Calculated properties

formula & space group & system & functional & result \\
\hline
Nd$_{8}$PaO$_{4}$(AsO$_{4}$)$_{7}$ & P1 & - & r²SCAN & enthalpy of formation -2.7 eV/atom \\
RbKHf6Ti9C12O6 & P312 & - & PBEsol & net spin moment 0.0 μ_B/atom \\
Y2GaHf3N3 & Cmcm & (130) surface & r²SCAN & workfunction 3.3 eV \\
actinium silver sulfide Ac$_{3}$AgS$_{2}$ & Cmcm & - & r²SCAN+rVV10 & cell volume per atom 29 Å3/atom \\
SrV$_{5}$As$_{4}$O$_{17}$ & P4 & - & r²SCAN+U & calculated electronic band gap 2.6 eV \\
Sc$_{2}$Nb$_{2}$AlC$_{2}$Cl & P6$_{3}$/mmc & - & r²SCAN & shear modulus μ 90 GPa; E-modulus 222 GPa \\
Cd2OSe & I-42d & - & HSE06 & cell volume per atom 22 Å3/atom \\
Be$_{2}$SiS$_{4}$ & I-4 & Li dopant on a Be site & r²SCAN+rVV10, against HSE06's band edges & dopant acceptor level above the VBM 0.67 eV; min(E$_{T}$ − E$_{V}$, E$_{C}$ − E$_{T}$) for the deepest defect level 0.67 eV \\
CsSc$_{4}$B$_{4}$O$_{2}$N & R3m & - & r²SCAN & bulk modulus 151 GPa \\
nitronium nitrate (N$_{2}$O$_{5}$) & P6$_{3}$/mmc & - & r²SCAN+rVV10 & shear modulus μ 11 GPa; E-modulus 30 GPa \\
cadmium zinc beryllium sulfide CdZn$_{2}$BeS$_{4}$ & I-42m & - & r²SCAN+rVV10 & net spin moment 0.0 μ_B/atom \\
HgCdGeS$_{4}$ & Pc & (110) slab & HSE06, as a correction to r²SCAN+rVV10 & HSE06 ionisation potential (IP) for the lowest-energy facet 6.76 eV; electron affinity χ calculated with HSE06 4.08 eV \\